Compound; Method; Remark; Result
Pnma Sb2Se3 (100) grown on Fm-3m LaP (100); r2SCAN+rVV10 with HSE06 band edges; -; "valence band offset ΔE_v (positive if lower in LaP) -1.06 eV; conduction band offset ΔE_c (positive if lower in LaP) 0.21 eV"
monolayer TiS3 on As(01-12); r2SCAN+rVV10 with HSE06 band edges; this method failed a lab check: a barrier's change between two contacts, against spectra; "n-type Schottky barrier height 0.296 eV; p-type Schottky barrier height 0.819 eV"
I41/a NbO2 (100)/P213 FeSi (110) interface; r2SCAN+rVV10; -; "ideal work of separation 1.43 J/m^2; shortest distance across the interface 1.69 Å; interfacial dipole shift -1.53 eV"
film of Fm-3m Co2FeAl (111) on Fddd RuAl2 (001); r2SCAN+rVV10 with HSE06 band edges; this method failed a lab check: a barrier's change between two metals on one substrate; "n-type Schottky barrier height 0.84 eV; p-type Schottky barrier height -0.25 eV"
Ca (111)/ZrO2 (001) (tetragonal zirconia structure) interface; r2SCAN+rVV10; this method failed its lab check; "ideal work of separation 1.48 J/m^2; Young–Dupré contact angle 0 degrees"
CuPd (110)/TeO2 (101) (paratellurite type) interface; r2SCAN+rVV10 with HSE06 band edges; -; n-type Schottky barrier height 1.62 eV
R-3m LiPb(11-20) on I-42m Cu2CdGeTe4(110); r2SCAN+rVV10 with HSE06 band edges; this method failed a lab check: a barrier's change between two metals on one substrate; "n-type Schottky barrier height 0.06 eV; p-type Schottky barrier height 0.46 eV"
monolayer HfSe2 on a TaC (100) electrode; r2SCAN+rVV10 with HSE06 band edges; this method failed a lab check: a barrier's change between two contacts, against spectra; "n-type Schottky barrier height 0.193 eV; p-type Schottky barrier height 0.943 eV"
Pnma PtGe (011)/Pm-3n Mo3Ga (111) interface; r2SCAN+rVV10; -; "ideal work of separation 3.75 J/m^2; shortest distance across the interface 2.49 Å; contact potential difference V_CPD 0.83 eV"
AlAs1−xPx (x = 0.3125)/GaAs1−xPx (x = 0.125) heterojunction, (001) orientation, at the in-plane lattice constant of GaAs; HSE06 + spin-orbit coupling; -; "conduction band offset ΔE_c (positive if lower in AlAs0.6875P0.3125) 0.126 eV; valence band offset ΔE_v (positive if lower in GaAs0.875P0.125) -0.655 eV; calculated band gap E_g of AlAs0.6875P0.3125 1.930 eV; calculated band gap E_g of GaAs0.875P0.125 1.401 eV"
a-SiO2–PtW interface; r2SCAN with HSE06 band edges; "a learned potential made the glass; doubtful"; p-type Schottky barrier height 4.538 eV
P-43n Ag3PO4 (110)/F-43m InAs (110) interface; r2SCAN+rVV10; -; "ideal work of separation 1.04 J/m^2; shortest distance across the interface 2.20 Å; interfacial dipole shift -0.28 eV"